rhombohedral zinc aluminum selenide in No. 166, +3% biaxial strain in the (0001) plane by r²SCAN+D3(BJ) -> orientationally averaged effective hole mass (harmonic average) 0.769 m₀, E(ε) − E(0) 16.66 meV atom⁻¹, average in-plane stress (tensile positive) 3.705 GPa
triclinic Li2HSbS4 in No. 1 by HSE (remark: doubtful) -> orientationally averaged effective hole mass (harmonic average) 2.069 m₀
monoclinic C7H3F2N in No. 11 by HSE06+D3(BJ) (remark: doubtful) -> orientationally averaged effective hole mass (harmonic average) 3.096 m₀
Ba4HfSn2RuO12 in R-3m by r²SCAN -> orientationally averaged effective hole mass (harmonic average) 4.505 m₀, maximum local spin moment 1.480 μB
rhombohedral Ti2PtNiSi2 in No. 160 by r²SCAN -> orientationally averaged effective hole mass (harmonic average) 1.108 m₀, median optical transition energy E_med 2.972 eV
rhombohedral NaLiGeTeO6 in No. 146, -1% biaxial strain in the (0001) plane by GGA-PBEsol (remark: doubtful) -> orientationally averaged effective hole mass (harmonic average) 5.502 m₀
monoclinic Rb2BaCd2S4 in No. 12, on the lattice of Cs2BaCd2S4 by v2-sregTM (remark: doubtful) -> orientationally averaged effective hole mass (harmonic average) 1.338 m₀
monoclinic Pb2BiTaO6 in No. 12, -2% biaxial strain in the (100) plane by rev-vdW-DF2 -> orientationally averaged effective hole mass (harmonic average) 0.516 m₀, E(ε) − E(0) 9.221 meV atom⁻¹, average in-plane stress (tensile positive) -5.063 GPa
cubic Mg6GeO8 in No. 225, +1.6% biaxial strain in the (001) plane, other dimensions held by r²SCAN+rVV10 (remark: doubtful) -> orientationally averaged effective hole mass (harmonic average) 2.597 m₀
trigonal zinc oxide in No. 156 by LDA -> orientationally averaged effective hole mass (harmonic average) 0.433 m₀; vs measured: ZnO (wurtzite, P63mc): hole mass 0.59 m_e (single value)
tetragonal Rb2TiClBr5 in No. 107 by r²SCAN (remark: doubtful) -> orientationally averaged effective hole mass (harmonic average) 1.149 m₀
rhombohedral CaLa2SiO6 in No. 148 by r²SCAN -> orientationally averaged effective hole mass (harmonic average) 1.495 m₀, Voigt–Reuss–Hill shear modulus 62.69 GPa, VRH-averaged elastic modulus E 166.1 GPa, elastic modulus C11 259.7 GPa, elastic modulus C12 108.0 GPa
trigonal Y2H2FBr3 in No. 156 by r²SCAN+D3(BJ) -> orientationally averaged effective hole mass (harmonic average) 1.912 m₀
scheelite calcium tungstate by LMBJ (remark: doubtful) -> orientationally averaged effective hole mass (harmonic average) 2.781 m₀
monoclinic Al5PAs3Sb in No. 5, C2 order with 50% unlike pairs by mBJ -> orientationally averaged effective hole mass (harmonic average) 0.333 m₀
triclinic C16H4Br4N4 in No. 2, +2.4% biaxial strain in the (100) plane by r²SCAN+D3(BJ) (remark: doubtful) -> orientationally averaged effective hole mass (harmonic average) 1.470 m₀
Ge2TeS3 in C2, +1% uniaxial strain along [010], other dimensions held by TASK -> orientationally averaged effective hole mass (harmonic average) 1.512 m₀
Sn2MgO3 in Pmn21 by MVS -> orientationally averaged effective hole mass (harmonic average) 0.464 m₀, median optical transition energy E_med 4.104 eV
triclinic Sb4Ta2O11 in No. 2, +3% biaxial strain in the (001) plane by AK13 -> orientationally averaged effective hole mass (harmonic average) 2.417 m₀
tetragonal carbon dioxide in No. 136, at 2 GPa by GLLB-SC (remark: doubtful) -> orientationally averaged effective hole mass (harmonic average) 2.895 m₀
orthorhombic InGa2Sc3N6 in No. 38, -2% biaxial strain in the (001) plane by GGA-PBEsol -> orientationally averaged effective hole mass (harmonic average) 0.201 m₀, E(ε) − E(0) 7.333 meV atom⁻¹, average in-plane stress (tensile positive) -4.593 GPa
6H hexagonal perovskite Ba3SrTa2O9, +1.6% biaxial strain in the (0001) plane by r²SCAN (remark: doubtful) -> orientationally averaged effective hole mass (harmonic average) 4.576 m₀
rhombohedral ScCr2AlO6 in No. 146 by GGA-PBEsol (remark: doubtful) -> orientationally averaged effective hole mass (harmonic average) 3.630 m₀
triclinic BaSrCuAsO in No. 2 by r²SCAN+D4 -> orientationally averaged effective hole mass (harmonic average) 0.368 m₀